Calculated properties

amorphous HfO2 with 6.7 OH per nm², HfCl4 adsorbed on a full inhibitor layer of dichlorodimethylsilane (bound by SiMe2Cl2 + H* → SiC2H6Cl* + HCl; 3.3 per nm²), less one molecule per cell,, 1.19 nm² cell | HSE06-D3(BJ)//r2SCAN+rVV10 (remark: not checked against measurements; one patch of a glass that a learned potential made) | molecular adsorption energy (negative if bound): -1.32 eV
TiN(111), with a full layer of O in the places of the next N, and H on one O in three, carrying the product of O-H* + MoCp2H2 → O-MoH(C5H5)2* + H2, reaction MoH(C5H5)2* + H2 → MoH2(C5H5)2* + H* (with that H on an atom that held the fragment), 0.93 nm² cell | rev-vdW-DF2//r2SCAN+rVV10 (remark: not checked against measurements; a product has no bond to the surface, and might desorb; other bonds change too; the precursor's own reaction is doubtful; the reference surface relaxed to a lower form) | reaction energy (from the separated reactants to the adsorbed products, with the surface annealed): -1.65 eV
bare W(110), MoCl5 adsorbed on a full inhibitor layer of 1,2-ethanedithiol (bound by ethanedithiol → C2H5S2* + ½ H2; 3.4 per nm²), less one molecule per cell,, 1.48 nm² cell | transition-state theory on rev-vdW-DF2//r2SCAN+rVV10 (remark: not checked against measurements; the inhibitors move aside, over an unknown barrier; with estimated vibrations) | Arrhenius activation energy of molecular desorption (400 °C): 5.14 eV | log10 of the rate constant of molecular desorption in s⁻¹ (250 °C): -30.8 | log10 of the rate constant of molecular desorption in s⁻¹ (400 °C): -19.8 | log10 of the rate constant of molecular desorption in s⁻¹ (550 °C): -12.8
dried amorphous SiO2 surface exposing strained Si sites (free OH density 1.4 nm⁻²), reaction [C6H5N]H* + Ru(EtCp)2 → [C6H5N]Ru(EtCp)* + EtCpH (Ru(EtCp)2 = bis(ethylcyclopentadienyl)ruthenium) at a full inhibitor layer of aniline (bound by aniline → C6H6N* + H*; 1.4 per nm²), less one molecule per cell,, 1.45 nm² surface unit cell | HSE06-D3(BJ)//r2SCAN+rVV10 (remark: not checked against measurements; crowded by its periodic images; one patch of a glass that a learned potential made; the slab has a lower form) | activation barrier (from the adsorbed state): 3.18 eV
clean (0001) facet of Ru, reaction Hf(MeCp)2Me(OMe) → C14H19HfO* + H* (by C-H scission; Hf(MeCp)2Me(OMe) = methoxo(methyl)bis(methylcyclopentadienyl)hafnium), 1.01 nm² surface unit cell, gas-phase pressure of 10 Pa | transition-state theory on optB88-vdW//r2SCAN+rVV10 (remark: r2SCAN+rVV10 missed its lab check on sticking probabilities; crowded by its periodic images; other bonds change too; the adsorbed molecule has a nearly broken bond) | Arrhenius activation energy of the reaction from the adsorbed state (250 °C): 0.09 eV | log10 of the rate constant of the reaction from the adsorbed state in s⁻¹ (250 °C): 12.3
clean (100) facet of Cu, reaction [C4H9S]* + MoCl5 → Cl* + [C4H9S]MoCl4 at a full inhibitor layer of butanethiol (bound by BuSH → C4H9S* + ½ H2; 5.9 per nm²), less one molecule per cell,, 1.01 nm² surface unit cell | optB88-vdW//r2SCAN+rVV10 (remark: not checked against measurements; the reference layer relaxed to a lower form) | reaction energy (from the separated reactants to the separated products): -0.31 eV
a-Si3N4 with 4.3 F/nm² and 4.3 NH/nm², (1-ethyl-1,4-cyclohexadiene)(ethylbenzene)ruthenium adsorbed, 1.16 nm² surface unit cell, gas-phase pressure of 10 Pa | transition-state theory on ωB97M-V//r2SCAN+rVV10 (remark: not checked against measurements; crowded by its periodic images; one patch of a glass that a learned potential made; the slab has a lower form) | log10 of the equilibrium fractional coverage by the intact molecule, ignoring reactions (250 °C): -4.7
bare Co(0001), bis(acetylacetonato)dicarbonylruthenium adsorbed, 1.47 nm² cell | optB88-vdW//r2SCAN+rVV10 (remark: not checked against measurements; crowded by its periodic images; the adsorbed molecule has a nearly broken bond) | molecular adsorption energy (negative if bound): -1.70 eV
amorphous Al2O3 film surface with an areal OH density of 7.2/nm², reaction O-H* + MoF6 → O-MoF5* + HF at a full inhibitor layer of butylphosphonic acid (bound by BuPO3H2 + OH* → PC4H10O3* + H2O; 5.4 per nm²), 1.11 nm² surface unit cell, gas-phase pressure of 10 Pa | transition-state theory on HSE06-D3(BJ)//r2SCAN+rVV10 (remark: not checked against measurements; from a constrained structure, not a true saddle; one patch of a glass that a learned potential made; the final products' energy is unknown; the reference layer relaxed to a lower form; the slab has a lower form; with estimated vibrations) | log10 of the net rate per site in s⁻¹, ignoring competing reactions (250 °C): -50.0 | log10 of the net rate per site in s⁻¹, ignoring competing reactions (400 °C): -39.0 | log10 of the net rate per site in s⁻¹, ignoring competing reactions (550 °C): -32.0
bare Pt(111), H2O adsorbed on a full inhibitor layer of acetylacetone (enol) (bound by Hacac → C5H7O2* + ½ H2; 2.4 per nm²), 1.67 nm² cell | optB88-vdW//r2SCAN+rVV10 (remark: r2SCAN+rVV10 missed its lab check on layers' densities and losses) | molecular adsorption energy (negative if bound): -0.39 eV
clean (110) facet of Ta, bis(ethylcyclopentadienyl)ruthenium adsorbed on a full inhibitor layer of aniline (bound by aniline → C6H6N* + ½ H2; 2.4 per nm²), less one molecule per cell,, 1.23 nm² surface unit cell | transition-state theory on optB88-vdW//r2SCAN+rVV10 (remark: not checked against measurements; with estimated vibrations) | Arrhenius activation energy of molecular desorption (250 °C): 2.31 eV | log10 of the rate constant of molecular desorption in s⁻¹ (150 °C): -9.5 | log10 of the rate constant of molecular desorption in s⁻¹ (250 °C): -4.2 | log10 of the rate constant of molecular desorption in s⁻¹ (350 °C): -0.7
Mo native oxide, modeled as a-MoO3 with 4.1 OH/nm², reaction Mo(C6H6)2 → Mo(C6H6)* + C6H6, 1.46 nm² surface unit cell, gas-phase pressure of 10 Pa | transition-state theory on rev-vdW-DF2//r2SCAN+rVV10 (remark: this method missed its lab check on sticking probabilities; a higher saddle may lie on the way; a lower path may exist; from a constrained structure, not a true saddle; its electronic state is in doubt; one patch of a glass that a learned potential made; other bonds change too; the path was followed in a higher electronic state; with estimated vibrations) | log10 of the rate constant of the reaction from the adsorbed state in s⁻¹ (250 °C): 5.8
amorphous WO3 with 4.1 OH per nm² (a model of tungsten's native oxide), carrying the product of O-H* + Ru(tmm)(CO)3 → O-Ru(CO)3(tmm·H)*, reaction Ru(CO)3(tmm·H)* + H2 → RuH(CO)3(tmm·H)* + H* (with that H on an atom that held the fragment), 1.46 nm² surface unit cell | r2SCAN+rVV10 (remark: not checked against measurements; a product has no bond to the surface, and might desorb; one patch of a glass that a learned potential made; other bonds change too) | reaction energy (from the separated reactants to the adsorbed products, with the surface annealed): -0.20 eV
clean (110) facet of Mo, (cyclopentadienyl)indium adsorbed on a full inhibitor layer of aniline (bound by aniline → C6H6N* + ½ H2; 2.6 per nm²), 1.54 nm² surface unit cell | transition-state theory on optB88-vdW//r2SCAN+rVV10 (remark: not checked against measurements; with estimated vibrations) | Arrhenius activation energy of molecular desorption (250 °C): 0.52 eV | log10 of the rate constant of molecular desorption in s⁻¹ (150 °C): 9.9 | log10 of the rate constant of molecular desorption in s⁻¹ (250 °C): 11.1 | log10 of the rate constant of molecular desorption in s⁻¹ (350 °C): 11.9